Formula  Space group  Case  Functional  Remark  Result
Mg2SiGeO6  P1  neutral magnesium vacancy (6-fold site), 30 atoms/cell  rev-vdW-DF2  -  calculated gap between filled and empty levels 0.493 eV
pyrite-type PbO2  Pa-3  substitutional magnesium on the lead site, 12.5% Mg-doped  HSE06 hybrid DFT  doubtful: the moment doesn't fit the electron count, so bands are partly filled on this k-mesh  calculated gap between filled and empty levels 0.000 eV; net spin moment of the cell 2.25 μB; largest spin moment on one atom 0.319 μB
AlNaSe2  I-42d  substitutional bromine on the selenium site, 1 of 16 replaced  M11  -  calculated gap between filled and empty levels 4.137 eV; net spin moment of the cell 1 μB; largest spin moment on one atom 0.114 μB
Bi2Na2KRb3  P3m1  -  DFT-LDA  -  calculated gap between filled and empty levels 0.000 eV
VNiNa2F7  Imma  neutral fluorine vacancy (next to 1 V), 44 atoms/cell  DFT (PBEsol)  not the ground state; doubtful: the moment doesn't fit the electron count, so bands are partly filled on this k-mesh  calculated gap between filled and empty levels 0.000 eV
zincblende BN  -  substitutional manganese on the boron site, 1 of 27 replaced  HSE06 hybrid DFT  -  calculated gap between filled and empty levels 0.192 eV; net spin moment of the cell 4 μB
SnPb2Se2Te  P-3m1  substitutional iodine on the tellurium site, 1 of 4 replaced  mBEEF  -  calculated gap between filled and empty levels 0.000 eV
SnTl2MgTe4  I-42m  -  DFT (PBEsol)  -  calculated gap between filled and empty levels 0.175 eV